First-principles data

Compound  Symmetry  System  Method  Remark  Result
wurtzite AlN  P63mc  Ge on Al's site next to interstitial N, charge +1, spin 1/2, about Cs symmetry, nucleus: N with 4 Al at 1.85 to 1.91 Å, 3.64 Å from the atom with the most spin, mean of 2 alike  r2SCAN on HSE06 geometries  in a test radical the isotropic part was over 25% off the all-electron value  isotropic ¹⁴N hyperfine coupling a 4.51 MHz; axial ¹⁴N hyperfine coupling b (A∥ = a + 2b) 1.71 MHz
HF/HCl-induced Si–O scission in Si(OSiH₃)₃-OSiH₃ (a cluster mimicking SiO₂) in aqueous medium  -  3 further explicit waters, etchant at 1 mol/L, its parts already together, associative path  LC-ωPBE-D3(BJ)/SMD//B3LYP-D4  this method missed its lab check  Gibbs energy barrier at 25 °C (largest rise from the reactants or any minimum reached first) 73.0 kJ/mol; log10 of the Eyring rate per bond in s⁻¹ (25 °C, 1 mol/L of preassociated etchant) 0.0
an N dangling bond (backed by two Si) near the interface of Si3N4 on GaN(1-100)  -  1.5 Å into the amorphous Si3N4 from interface 1  DFT-r2SCAN  one site in one model; the glass itself may hold the carrier; the same calculation in HSE06 missed its lab check  transition level above valence band of GaN (+1/0) 0.90 eV; transition level above valence band of GaN (0/-1) 1.89 eV
hydroxylated m-HfO₂(-111) surface with terminal OH, bridging OH and H₂O coverages of 2.3, 2.3 and 2.3 nm⁻²  -  surface Hf atom (bonded to 6 O, and to O of the adsorbate; 1.9 Å below the adsorbate-free surface's top heavy atom) beside reacted hexafluoroacetylacetone (enol) (split into C5HF6O2 (on Hf) and H (on O)), coverage 0.76 per nm²  HSE06 ΔSCF on r2SCAN+rVV10 geometries  its lab check passed, but had no case like this; its calibration, in a metal, may not carry over; other products may be lower; less sure for a transition metal in a compound  core-level Hf 4f7/2 binding energy (from the vacuum level of the adsorbate-free surface, calibrated to one measured line) 21.36 eV
2H-MoTe2 (P63/mmc) with Nb on 4.17% of the Mo sites (5.4×10²⁰ cm⁻³)  -  bulk layered crystal, periodic array of neutral dopants, at the undoped r2SCAN+rVV10 lattice, no spin-orbit coupling  HSE06 on r2SCAN+rVV10 geometries  this method missed its lab check; the sampled k-points may miss some valleys  optical effective mass (undoped host with as many holes in jellium) 1.09 m_e; unscreened plasma energy (undoped host with as many holes in jellium) 0.828 eV
zinc blende aluminum antimonide  -  substitutional lanthanum on the aluminum site (LaAl), neutral, La relaxed off the site, like an interstitial beside a vacancy  PBEsol (partly with r2SCAN force constants) + T-matrix and Boltzmann transport  the same calculation in r2SCAN missed its lab check  lattice thermal conductivity at 300 K (1e17 defects/cm³) 40.3 W/(m K); lattice thermal conductivity at 300 K (1e18 defects/cm³) 37.4 W/(m K); lattice thermal conductivity at 300 K (1e19 defects/cm³) 26.9 W/(m K); lattice thermal conductivity at 300 K (1e20 defects/cm³) 12.1 W/(m K); lattice thermal conductivity at 300 K (1e21 defects/cm³) 4.32 W/(m K)
MgO  Fm-3m  B on Mg's site next to Li on Mg's site, charge -1, spin 1/2, about Cs symmetry, nucleus: O with 1 B at 1.58 Å and 5 Mg at 2.08 to 2.36 Å, 1.58 Å from the atom with the most spin  DFT-HSE06  -  principal ¹⁷O hyperfine value (smallest in size) -61.9 MHz; principal ¹⁷O hyperfine value (middle in size) -62.1 MHz; principal ¹⁷O hyperfine value (largest in size) -78.6 MHz; core-polarization part of the isotropic ¹⁷O hyperfine coupling 2.32 MHz
(101) surface of α-cristobalite SiO₂ with 4.9 Q³ silanols per nm²  -  reaction O-AlEt2* + H → O-AlEt* + C2H6 (ligand's removal by a hydrogen atom; following O-H* + AlEt3 → O-AlEt2* + C2H6; the grafted Al is bonded to one O and one OH of the surface), 1.63 nm² cell  transition-state theory on rev-vdW-DF2//r2SCAN+rVV10  not checked against measurements  log10 of the rate of crossing the barrier in s⁻¹ (from the gas at 1 Torr, per free site, 100 °C) -3.1; log10 of the rate of crossing the barrier in s⁻¹ (from the gas at 1 Torr, per free site, 200 °C) -1.2; log10 of the rate of crossing the barrier in s⁻¹ (from the gas at 1 Torr, per free site, 300 °C) 0.0; log10 of the rate of crossing the barrier in s⁻¹ (from the gas at 1 Torr, per free site, 400 °C) 0.9